Calculated properties

initially clean Cu(111) surface with Br at a coverage of 6.1 × 10¹⁴ cm⁻², recoil ejection of CuBr from the surface, kick along the outward normal to the group CuBr as a whole with ligands that it shared with its neighbours, which has 9 Cu-Cu and 2 Br-Cu bonds to the surface and whose Cu lies 2.03 Å below the highest atom, 0.66 nm² cell at 0 K, one trajectory after a recoil of 6.232 eV by r²SCAN molecular dynamics → potential energy change at 160.56 fs 3.83 eV, potential energy change at 195.42 fs 3.88 eV, potential energy change at 228.86 fs 4.01 eV, potential energy change at 269.75 fs 4.27 eV, potential energy change at 311.6 fs 4.43 eV, potential energy change at 371.39 fs 4.83 eV
p(2×2)-reconstructed Si(100) (initially bare, buckled dimers) after an uptake of 13.5 F atoms nm⁻², one impact of a neutral 50 eV Ar atom, incident at 55° from the normal, on a line that passes 1.98 Å from F 1.0 Å above the top and 0.81 Å from F 0.9 Å above the top, slab at 0 K, depths below the host's highest atom, negative above it by r²SCAN molecular dynamics (remark: one trajectory, not a mean) → potential energy change at 26.2 fs 4.90 eV, potential energy change at 30.9 fs 13.36 eV, potential energy change at 44.8 fs 18.95 eV, potential energy change at 72.6 fs 15.57 eV, potential energy change at 92.5 fs 20.11 eV, potential energy change at 122.6 fs 25.96 eV
fluorinated m-HfO₂(1̄11) (18.3 F/nm²), recoil ejection of HfF from the surface, kick along the outward normal to the group HfF as a whole with ligands that it shared with its neighbours, which has 3 Hf-O, 3 Hf-F and 1 F-Hf bonds to the surface and whose Hf lies 2.23 Å below the highest atom, 1.31 nm² cell at 0 K, one trajectory after a recoil of 22.28 eV by r²SCAN molecular dynamics → potential energy change at 103.39 fs 11.05 eV, potential energy change at 127.19 fs 12.67 eV, potential energy change at 151.1 fs 12.87 eV, potential energy change at 179.19 fs 13.31 eV, potential energy change at 206.18 fs 13.17 eV, potential energy change at 233.1 fs 12.54 eV
bare amorphous InGaZnO₄, recoil ejection of Zn from the surface, kick along the outward normal to the Zn atom, which has 3 Zn-O bonds to the surface and lies 1.55 Å below the highest atom, 1.16 nm² cell at 0 K, one trajectory after a recoil of 11.84 eV by r²SCAN molecular dynamics (remark: a learned potential made the glass) → potential energy change at 83.82 fs 8.04 eV, potential energy change at 104.82 fs 8.39 eV, potential energy change at 128.82 fs 8.92 eV
free monolayer of h-BN, one impact of a neutral 50 eV Ar atom, incident at 75° from the normal, on a line that passes 1.94 Å from N at the top and 1.56 Å from B at the top, slab at 0 K, depths below the host's highest atom, negative above it by r²SCAN molecular dynamics (remark: one trajectory, not a mean) → potential energy change at 25.9 fs 0.46 eV, potential energy change at 30.1 fs 0.80 eV, potential energy change at 51.5 fs 3.06 eV, potential energy change at 69.1 fs 2.32 eV, potential energy change at 95.5 fs 1.85 eV, potential energy change at 117.4 fs 2.07 eV
(101) face of α-cristobalite SiO₂, hydroxylated with 4.9 single silanols per nm², then loaded with 2.5 HCl per nm², one impact of a neutral 50 eV Ar atom, incident along the normal, on a line that passes 1.64 Å from O 0.3 Å below the top and 1.97 Å from H at the top, slab at 0 K, depths below the host's highest atom, negative above it by r²SCAN molecular dynamics (remark: one trajectory, not a mean) → potential energy change at 0.8 fs -0.01 eV, potential energy change at 5 fs 0.01 eV, potential energy change at 9.2 fs 0.05 eV, potential energy change at 13.4 fs 0.14 eV, potential energy change at 17.6 fs 0.64 eV, potential energy change at 21.8 fs 2.44 eV
rearranged form of amorphous Al2O3 with OH, then modified (added HF: 0.9 per nm²), recoil ejection of F from the surface, kick along the outward normal to the F atom, which has 1 F-Al bond to the surface and lies 0.72 Å below the highest atom, 1.11 nm² cell at 0 K, one trajectory after a recoil of 8.697 eV by r²SCAN molecular dynamics (remark: a learned potential made the glass) → potential energy change at 5.89 fs 1.32 eV, potential energy change at 12.51 fs 2.97 eV, potential energy change at 18.81 fs 4.06 eV, potential energy change at 27.42 fs 5.13 eV, potential energy change at 37.92 fs 5.90 eV, potential energy change at 48.42 fs 6.28 eV
monolayer of WS2, one impact of a neutral 25 eV H atom, incident along the normal, on a line that passes 0.49 Å from S at the top and 1.42 Å from W 1.6 Å below the top, slab at 0 K, depths below the host's highest atom, negative above it by r²SCAN molecular dynamics (remark: the pseudopotentials make the closest collision's repulsion too low; one trajectory, not a mean) → potential energy change at 72.7 fs 4.97 eV, potential energy change at 565.3 fs 5.33 eV
initially clean W(110) surface with H at a coverage of 21.2 × 10¹⁴ cm⁻², recoil ejection of W from the surface, kick along the outward normal to the W atom, which has 10 W-W and 4 W-H bonds to the surface and lies 1.21 Å below the highest atom, 0.85 nm² cell at 0 K, one trajectory after a recoil of 10.82 eV by r²SCAN molecular dynamics → potential energy change at 216.29 fs 10.09 eV, potential energy change at 308.64 fs 9.11 eV, potential energy change at 387.36 fs 9.42 eV, potential energy change at 468.47 fs 8.52 eV
Si₀.₅Ge₀.₅(100)-(2×1) with one H on each dimer atom, then H replaced by Cl at 1.6 per nm², recoil ejection of Cl from the surface, kick along the outward normal to the Cl atom, which has 1 Cl-Si bond to the surface and is outermost, 1.22 nm² cell at 0 K, one trajectory after a recoil of 4.993 eV by r²SCAN molecular dynamics → potential energy change at 10.19 fs 0.87 eV, potential energy change at 22.5 fs 2.01 eV, potential energy change at 35.7 fs 2.89 eV, potential energy change at 53.3 fs 3.69 eV, potential energy change at 77.5 fs 3.91 eV
initially bare Mo(110), then modified (added N: 4.8 per nm²), recoil ejection of MoN from the surface, kick along the outward normal to the group MoN as a whole with ligands that it shared with its neighbours, which has 10 Mo-Mo, 1 Mo-N and 2 N-Mo bonds to the surface and whose Mo lies 0.94 Å below the highest atom, 0.84 nm² cell at 0 K, one trajectory after a recoil of 10.92 eV by r²SCAN molecular dynamics → potential energy change at 143.53 fs 8.71 eV, potential energy change at 191.17 fs 8.85 eV
zinc-blende ZnS(110), with one H2S for each top Zn, a third of them split into SH and H, recoil ejection of H2S from the surface, kick along the outward normal to the group H2S as a whole, which has 1 S-Zn bond to the surface and whose S lies 0.76 Å below the highest atom, 1.22 nm² cell at 0 K, one trajectory after a recoil of 0.8605 eV by r²SCAN molecular dynamics → potential energy change at 24.99 fs 0.19 eV, potential energy change at 53.59 fs 0.43 eV, potential energy change at 90.99 fs 0.58 eV, potential energy change at 137.19 fs 0.60 eV, potential energy change at 194.39 fs 0.69 eV
β-Si₃N₄(0001) with surface densities of 6.0 nm⁻² for NH₂ and 6.0 nm⁻² for NH, one impact of a neutral 25 eV Ar atom, incident along the normal, aimed at a point 0.1 Å from the highest Si atom, on a line that passes 0.52 Å from H 0.9 Å above the top and 0.98 Å from N at the top, slab at 0 K, depths below the host's highest atom, negative above it by r²SCAN molecular dynamics (remark: one trajectory, not a mean) → potential energy change at 203.9 fs 7.90 eV
initially bare TiN(100), after 11.2 exchanges per nm² of N for 2 O, one impact of a neutral 25 eV Ar atom, incident along the normal, aimed at a point 0.1 Å from the highest Ti atom, on a line that passes 0.10 Å from Ti at the top and 1.69 Å from O 0.4 Å above the top, slab at 0 K, depths below the host's highest atom, negative above it by r²SCAN molecular dynamics (remark: one trajectory, not a mean) → potential energy change at 1.2 fs -0.02 eV, potential energy change at 7.1 fs -0.04 eV, potential energy change at 13 fs -0.02 eV, potential energy change at 18.9 fs 0.78 eV, potential energy change at 26.2 fs 10.76 eV, potential energy change at 28.8 fs 15.83 eV
bare MgO(100), one impact of a neutral 50 eV Ar atom, incident along the normal, aimed at a point 0.1 Å from the highest Mg atom, on a line that passes 0.10 Å from Mg at the top and 0.09 Å from O 2.1 Å below the top, slab at 0 K, depths below the host's highest atom, negative above it by r²SCAN molecular dynamics (remark: one trajectory, not a mean) → potential energy change at 28 fs 22.29 eV, potential energy change at 69.4 fs 28.30 eV, potential energy change at 112.9 fs 18.61 eV, potential energy change at 148.3 fs 15.98 eV, potential energy change at 165.2 fs 18.92 eV, potential energy change at 200.7 fs 17.55 eV
initially clean Al(111) surface with Cl at a coverage of 1.2 × 10¹⁴ cm⁻², recoil ejection of AlCl from the surface, kick along the outward normal to the group fragment of 1 Al and 1 Cl as a whole, which has 6 Al-Al bonds to the surface and whose Al lies 2.18 Å below the highest atom, 0.83 nm² cell at 0 K, one trajectory after a recoil of 2.819 eV by r²SCAN molecular dynamics → potential energy change at 17.19 fs 0.10 eV, potential energy change at 35.85 fs 0.45 eV, potential energy change at 57.03 fs 1.08 eV, potential energy change at 80.34 fs 1.74 eV, potential energy change at 115.4 fs 2.17 eV, potential energy change at 162.15 fs 2.40 eV
rearranged form of bare β-Ga2O3(010), then modified (O replaced by 2 Cl: 0.7 per nm²), recoil ejection of GaCl from the surface, kick along the outward normal to the group GaCl as a whole with ligands that it shared with its neighbours, which has 3 Ga-O and 1 Cl-Ga bonds to the surface and whose Ga lies 0.93 Å below the highest atom, 1.37 nm² cell at 0 K, one trajectory after a recoil of 10.31 eV by r²SCAN molecular dynamics → potential energy change at 148.15 fs 7.15 eV, potential energy change at 193.15 fs 7.15 eV
uncovered (1̄11) face of ZrO₂ in the monoclinic phase, one impact of a neutral 25 eV Ar atom, incident along the normal, aimed at a point 0.1 Å from the highest Zr atom, on a line that passes 1.71 Å from O at the top and 0.10 Å from Zr 0.9 Å below the top, slab at 0 K, depths below the host's highest atom, negative above it by r²SCAN molecular dynamics (remark: one trajectory, not a mean) → potential energy change at 1.2 fs -0.02 eV, potential energy change at 7.1 fs -0.04 eV, potential energy change at 13 fs 0.05 eV, potential energy change at 18.9 fs 1.00 eV, potential energy change at 24.9 fs 7.52 eV, potential energy change at 30.2 fs 18.16 eV
Si–H-terminated 4H-SiC(0001) (one H on each outermost Si), recoil ejection of SiH from the surface, kick 50° from the outward normal at a random open azimuth to the group SiH as a whole, which has 3 Si-C bonds to the surface and whose Si lies 1.49 Å below the highest atom, 0.98 nm² cell at 0 K, one trajectory after a recoil of 14.91 eV by r²SCAN molecular dynamics → potential energy change at 105.82 fs 11.85 eV, potential energy change at 150.53 fs 11.66 eV, potential energy change at 213.66 fs 11.93 eV
fluorinated rutile GeO2(110), with 5.6 terminal F and 5.6 bridging F per nm², recoil ejection of F from the surface, kick along the outward normal to the F atom, which has 1 F-Ge bond to the surface and is outermost, 1.07 nm² cell at 0 K, one trajectory after a recoil of 5.418 eV by r²SCAN molecular dynamics → potential energy change at 7.73 fs 1.74 eV, potential energy change at 17.91 fs 3.49 eV, potential energy change at 32.6 fs 4.40 eV, potential energy change at 50.59 fs 4.82 eV, potential energy change at 74.58 fs 5.01 eV